Calculated properties

ωB97X-D3(BJ) predicts that gaseous AsMe2(OiPr)⁻ (doublet, anion of: isopropoxydimethylarsine) (remark: the ion is at best metastable) has a zero-point energy correction of 4.603 eV.

r2SCAN on HSE06 geometries gives Ca on Al's site next to Ge on Al's site in wurtzite AlN (P63mc) (charge +1, spin 1/2, about C1 symmetry, nucleus: N with 4 Al at 1.86 to 1.91 Å, 2.78 Å from the atom with the most spin) (remark: in a test radical the isotropic part was over 25% off the all-electron value) an a<sub>iso</sub>(¹⁴N) of 4.96 MHz and a nitrogen-14 anisotropic hyperfine parameter (A∥ − a)/2 of 3.45 MHz.

r2SCAN on HSE06 geometries gives substitutional vanadium on the B site in BN (F-43m) (charge 0, spin 1, about Td symmetry, nucleus: N with 4 B at 1.54 to 1.57 Å, 3.98 Å from the atom with the most spin, mean of 12 alike) a ¹⁴N nuclear quadrupole coupling constant of -0.37 MHz and a site spin magnetisation (Voronoi-cell integration) of 0.001 electrons.

ωB97X-D3(BJ) predicts that an intermediate in the gas-phase ligand metathesis ReCl<sub>5</sub> + AlH(CH<sub>3</sub>)<sub>2</sub> → ReHCl<sub>4</sub> + Al(CH<sub>3</sub>)<sub>2</sub>Cl (triplet, with both the old and the new bonds, off the path) has a separation of the aluminum and chlorine atoms between which the reaction forms a bond of 2.27 angstrom and a bond order (Mayer) of the Al–Cl bond formed on going from reactants to products of 0.68.

r2SCAN+rVV10 gives the reaction CH3* + H* → CH4(g) (recombinative desorption) at two neighbouring top atoms (In-CH3 and In-H) on H-precovered InN(0001), reaction site excepted (fractional H surface coverage 0.75, slab supercell with 1.30 nm² surface area per side) a q<sub>Bader</sub> of the reacting H atom at the TS of -0.03 e and a q<sub>Bader</sub> of the reacting C atom at the TS of -0.39 e.

DFT (r2SCAN) predicts that substitutional Al paired with substitutional Al in diamond cubic Si (Fd-3m) (total magnetic moment 1 μB for q = -1 and 0 μB for q = -2) (remark: the pair isn't bound at some charges; one charge would lose its carrier to a band; such energies were too low in their lab check) has a vertical photoionization energy for electron emission from charge state -2 of 0.10 eV and a vertical emission energy for recombination of a valence band hole with the defect in charge state -2 of 0.67 eV.

LAK on r2SCAN geometries predicts that an O atom (bonded to 2 In and 2 Zn; 2.53 Å from the defect) at an O vacancy (charge +2; the missing O was bonded to 1 In, 1 Ga and 2 Zn; nearest metals Ga at 2.2 Å, Zn at 2.2 Å, Zn at 2.3 Å, In at 2.5 Å and Zn at 2.9 Å) in amorphous indium gallium zinc oxide with an atomic ratio of In:Ga:Zn = 1:3:6 (remark: such values missed their lab check; a learned potential made the glass) has a ¹⁷O QCC (C_Q) of 5.07 MHz.

r2SCAN+rVV10 gives the reaction Si-O + H2S → Si-SH + H-O of one molecule with one Si-O bond in carbon-doped oxide (SiCOH) with one CH3 for every three Si (amorphous Si<sub>30</sub>C<sub>10</sub>O<sub>55</sub>H<sub>30</sub> model) (initial state with the molecule next to one 1.62 Å bond chosen for a low-lying TS, where the attacked Si has 4 O neighbors and the leaving O has 2 Si, at 122° to that bond) (remark: the glass is a bond-switching model) a QTAIM charge of the attacked Si center of 3.26 e, a q<sub>Bader</sub>(leaving O) of -1.63 e, a net Bader charge on the reacting molecule's S of 0.05 e and a net Bader charge on the transferring H of -0.02 e.

r2SCAN+rVV10 gives NH<sub>2</sub> on a (2×2)-O overlayer at fcc hollows on Pt(111), θ_O = 1/4 ML (coverage 0.94 × 10¹⁴ cm⁻², molecular state) a net QTAIM charge of the adsorbate of -0.13 e, a work function shift upon adsorption of -0.54 eV and an absolute net spin population of the adsorbate from Hirshfeld analysis of 0.00 Bohr magnetons.

DFT (PBEsol) predicts that the band of the rock of CH3 bonded to Si (the higher in wavenumber of 2 such; 2 modes per cell) at the reacting site after the step O-H* + O-SiMe2(NMe2)* → (O)2SiMe2* + HNMe2 (earlier: SiMe2(NMe2)2 binds at O-H and loses NMe2 as HNMe2) on a-InGaZnO<sub>4</sub> terminated by OH at an areal density of 6.9 nm⁻² (A<sub>cell</sub> = 1.2 nm²) (remark: not checked against measurements; one small patch, and a learned potential made the glass; the product may have lower forms) has an infrared intensity I<sub>⊥</sub> (per cell, field perpendicular to the surface plane) of 3.5 km/mol.

LAK on r2SCAN geometries gives a Ga atom (with a share of the trapped electrons; neighbours O at 1.78, 1.96 and 2.01 Å; nearest metal Ga at 2.38 Å; 3.2 Å from the defect) at interstitial H (charge -1; as a hydroxyl; nearest metals Ga at 2.4 Å, Ga at 2.5 Å, Ga at 2.9 Å, Ga at 3.0 Å and Ga at 3.2 Å) in a-Ga-Zn-O (cation ratio Ga:Zn = 5:1) (remark: such values missed their lab check; a learned potential made the glass; metals trap two of the electrons; includes a lasting rearrangement of the glass) a ⁷¹Ga quadrupolar coupling constant C_Q of -42.4 MHz and an asymmetry parameter of the nuclear quadrupole interaction of 0.30.

hybrid DFT (HSE06) predicts that substitutional Al on the Zr site paired with substitutional N on the O site in m-ZrO<sub>2</sub> (charge +1, spin 1/2, on the O site with 3 Zr at a mean 2.09 Å, about C1 symmetry, nucleus: Zr with 7 O at 2.01 to 2.36 Å, 3.28 Å from the atom with the most spin) (remark: this charge is never the stable one) has a quadrupole interaction constant eQV_zz/h for zirconium-91 of 34.8 MHz, a nuclear quadrupole coupling asymmetry η of 0.53, a site spin magnetisation (Voronoi-cell integration) of 0.009 electrons, a N<sub>s</sub>↑ − N<sub>s</sub>↓ in the atom's PAW sphere of 0.001 electrons, a PAW-sphere p spin population of the atom of 0.001 electrons and an integrated d spin density inside the atomic PAW sphere of 0.005 electrons.

r2SCAN+rVV10 gives the etch step (*O)SiF3 + HCl(g) → *OH + SiClF3(g) (HCl breaking the last Si-O back bond; once the site has reacted with 3 HF) on bare α-quartz SiO<sub>2</sub>(0001) closed by siloxane bridges (1.44 nm² slab model) (remark: one edge is a state of the slab's back) a highest occupied level of the slab relative to the vacuum level before reaction of -8.59 eV, a vacuum-aligned LUMO level of the starting slab of -2.35 eV and a highest occupied eigenvalue of the reacted slab, referenced to the vacuum level, with no gas-phase products present of -8.22 eV.

RPBE//r2SCAN+rVV10 predicts that the etch step (*N)Si(OH)3 + H2O(g) + H2O(g) → *NH + H2O(g) + Si(OH)4(g) (H2O breaking the last Si-N back bond, with a second H2O as the proton's relay; once the site has reacted with 2 H2O) on amorphous Si3N4 with 4.3 NH2 and 4.3 NH per nm² (at the Si that starts bonded to O at 1.63, O at 1.64, O at 1.64 and N at 1.71 Å, whose 1.71 Å bond breaks, 1.16 nm² cell) (remark: not checked against measurements; one patch of a glass that a learned potential made; one site of one small amorphous model; the surface is metastable, as it has a lower form) has a combined adsorption energy E<sub>ads</sub> of both molecules in the pre-reaction complex (negative if favourable) of -0.21 eV.

hybrid DFT (HSE06) predicts that a dangling bond on a Ga atom back-bonded to two As and one O, near the interface between Al<sub>2</sub>O<sub>3</sub> and In<sub>0.5</sub>Ga<sub>0.5</sub>As(001) terminated by cations (0.5 Å into the In0.5Ga0.5As from interface 1, the upper cation-terminated (001) face of In0.5Ga0.5As against Al2O3, total charge 0, reaction: Ga-H + HCl → Ga-Cl + H2) (remark: one path at one site in one model; an end point may not be fully relaxed; not checked against measurements) has a ΔE(∞), reactants and products each at infinite separation of -0.82 eV.

r2SCAN on HSE06 geometries gives substitutional P on the Si site paired with a Zr vacancy defect in zircon (ZrSiO<sub>4</sub>) (charge 0, spin 1/2, about C1 symmetry, nucleus: O with 1 Si at 1.61 Å and 2 Zr at 2.15 to 2.28 Å, 2.75 Å from the atom with the most spin) (remark: this charge is never the stable one) a quadrupolar coupling constant χ of oxygen-17 of -2.46 MHz and a site spin magnetisation (Voronoi-cell integration) of 0.030 electrons.

r2SCAN ΔSCF predicts that substitutional Bi on the In site in zinc-blende InP (charge 0, atom: P with 3 In at 2.54 to 2.55 Å and 1 Bi at 2.75 Å, 2.7 Å from the defect) (remark: such values missed their lab check, which had only other elements; one k-point can split like atoms by about 0.3 eV) has a P 2p core-level shift (CLS) referenced to the ideal bulk crystal of -0.27 eV, an initial-state contribution to the P 2p core-level shift relative to the perfect crystal of -0.09 eV and a final-state contribution to the P 2p core-level shift relative to the perfect crystal of -0.18 eV.

DFT (r2SCAN) predicts that Cl on O's site in amorphous In-Ga-Zn oxide (In:Ga:Zn = 2:3:1) (remark: a learned potential made the glass; not checked against measurements; a lower hop is often missed; one hop doesn't show how mobile it is; the sites that gave a value needn't be typical) has a σ over sites of the minimum single-hop migration barrier, Cl at q = +1 of 0.33 eV.

BEEF-vdW on rev-vdW-DF2 geometries predicts that an ordered monolayer of the amine C18H39N (R-NH2 → RNH2*, R = octadecyl) on pristine (0001) facet of Ti (remark: this kind of calculation missed its lab check; r2SCAN+rVV10's magnetism here may be an artefact; at one density or more, without spin, though the layer may be magnetic) has a most stable coverage by energy per molecule (among 3.85, 4.49 and 5.39) of 3.85 molecules/nm².

DFT (r2SCAN) gives a Ga atom (bonded to 4 O; to 5 O without the defect; 3.68 Å from the defect) at an O vacancy (charge +2; the missing O was bonded to 1 In and 2 Ga; nearest metals Ga at 2.1 Å, Ga at 2.3 Å, In at 2.4 Å, Ga at 3.1 Å and Ga at 3.2 Å) in a-In-Ga-O (cation ratio In:Ga = 1:5) (remark: such values missed their lab check; a learned potential made the glass; includes a lasting rearrangement of the glass) a ⁷¹Ga quadrupolar coupling constant C_Q of 19.5 MHz and an asymmetry parameter of the nuclear quadrupole interaction of 0.29.

TASK predicts that oxygen vacancy near the SiO<sub>2</sub>/Ge(001) interface (0.4 Å into the Ge from interface 2, at a site bonded to 2 Ge) (remark: one site in one model; shallow levels aren't counted) has a most stable charge state over the full Ge bandgap of 0.00 e.

harmonic transition-state theory on r2SCAN+rVV10//rev-vdW-DF2 gives the CH<sub>3</sub>OH* → CH<sub>3</sub>* + OH* elementary step on rhodium (111) with 1.3 acac ligands per square nanometre (1.57 nm² cell, acac: acetylacetonate) (remark: the same calculation in rev-vdW-DF2 missed its lab check on clean surfaces' barriers; the slab's lower magnetic state isn't used) a log10(k<sub>f</sub>/s⁻¹) at 200 °C of -7.6, a log10(k<sub>f</sub>/s⁻¹) at 300 °C of -4.0, a log10(k<sub>f</sub>/s⁻¹) at 400 °C of -1.4, a lg(k<sub>rev</sub>/s⁻¹) at 300 °C, site-normalised, unit coverages of -7.2 and a log₁₀ of the reaction probability per gas-surface collision at 300 °C, without blocking by the layer of -12.3.

DFT (r2SCAN) gives Zr-substituted α-Ga<sub>2</sub>O<sub>3</sub> (R-3c, 1.56% Zr on the Ga site, 6.5×10²⁰ cm⁻³) (neutral dopants in a periodic supercell, undoped r2SCAN lattice parameters, without SOC) (remark: not checked against measurements) a Fermi level position with respect to the conduction band edge (E<sub>F</sub> − E<sub>c</sub>) of 0.867 eV.

binary-encounter-Bethe (BEB) theory on Hartree-Fock orbitals with an ωB97M-V threshold gives gaseous TiCl2I (name: dichloroiodotitanium) (remark: not checked against measurements; its ionization threshold is unsure) an electron-impact ionization rate constant (Maxwellian EEDF, T<sub>e</sub> = 2 eV) of 3.8e-16 m³/s and an electron-impact ionization rate constant (Maxwellian EEDF, T<sub>e</sub> = 3 eV) of 3.3e-15 m³/s.

DFT (r2SCAN) gives Al<sub>3</sub>Sc (Pm-3m) (L1_2 structure, uniaxial tension along [211], all other stress components relaxed) (remark: this method missed its lab check; in r2SCAN an instability sets in before the peak) an ideal tensile strength (first maximum of the true stress) of 15.7 GPa and a theoretical strength as a fraction of the modulus of elasticity E of 0.079.

RPBE//rev-vdW-DF2 gives the reaction WCl6(g) + (CH3)3CNH2(g) → W(s) + CH3CCH(g) + HCN(g) + 6 HCl(g) (remark: this method missed its lab check, putting depositions too far uphill) an electronic energy of reaction of 5.59 eV, a free energy change of the reaction at 200 °C, 1 bar of each gas of 0.53 eV, a free energy change of the reaction at 300 °C, 1 bar of each gas of -0.35 eV and a free energy change of the reaction at 400 °C, 1 bar of each gas of -1.24 eV.

hybrid DFT (HSE06) predicts that a Ga vacancy with added 2 H near the interface of amorphous Al2O3 on amorphous InGaZnO4 (2.2 Å into the amorphous InGaZnO4 from interface 1) (remark: one site in one model; includes a wider rearrangement of the stack; the passivant doesn't stay bonded at the defect; an unsure charge correction; not checked against measurements) has a binding energy of 2 H atoms relative to separate interstitials 4.7 Å into amorphous InGaZnO<sub>4</sub> (positive if bound), Fermi level at the amorphous InGaZnO<sub>4</sub> valence-band edge of -0.37 eV.

PBEsol on HSE06 geometries gives substitutional La on the Zr site paired with substitutional Sr on the Hf site in HfZrO<sub>4</sub> (Pc) (polar orthorhombic phase, Hf and Zr in alternate (001) planes, charge 0, spin 1/2, about C1 symmetry, nucleus: Zr with 8 O at 2.03 to 2.59 Å, 2.2 Å from the atom with the most spin) (remark: the defect's images may have set the spin's place; the isotropic part is numerically unsure by about 3 MHz; the isotropic part lacks core polarization) a ⁹¹Zr isotropic hyperfine coupling constant of 9.43 MHz.

LAK on r2SCAN geometries predicts that an In atom (bonded to 5 O; to 6 O without the defect; 3.99 Å from the defect) at an O vacancy holding one H (charge -1; as H on metal; the missing O was bonded to 1 In and 2 Ga; nearest metals Ga at 1.7 Å, In at 2.0 Å, Ga at 3.0 Å, Ga at 3.5 Å and Ga at 3.5 Å) in a-In-Ga-O (cation ratio In:Ga = 1:1) (remark: such values missed their lab check, which had only other elements; a learned potential made the glass; it may ionize in a larger cell; metals trap two of the electrons, and in HSE06 such forms are almost never as stable as charge +1; includes a lasting rearrangement of the glass) has a QCC C_Q for In-115 of 286 MHz.

transition-state theory on rev-vdW-DF2 with r2SCAN+rVV10's prefactor predicts that a single F adatom on monolayer MoTe2 (remark: the same calculation in r2SCAN+rVV10 missed its lab check on barriers) has a site-to-site jump frequency per path along the easiest direction at 25 °C of 8.3e+10 s⁻¹ and a site-to-site jump frequency per path along the easiest direction at 100 °C of 2.1e+11 s⁻¹.

PBEsol on rescaled r2SCAN geometries predicts that cleavage on the (211) plane of CoAl (Pm-3m) (cut between atomic planes 1.15 Å apart, with Co and Al outermost on both sides) (remark: not checked against measurements) has a relaxed work of separation W<sub>sep</sub> in the 1×1 surface cell (both surfaces combined) of 5.65 J m-2.

RPBE-D3//r2SCAN+rVV10 gives SiHMe3 adsorbed on hydroxylated rutile SnO2(110), with 4.7 terminal OH and 4.7 bridging OH per nm² (coverage 0.78 × 10¹⁴ cm⁻², molecular state) (remark: not checked against measurements; depends on the slab's thickness; at best metastable, as a reacted form is lower in r2SCAN+rVV10) an adsorption energy, negative when adsorption is favourable of -0.39 eV.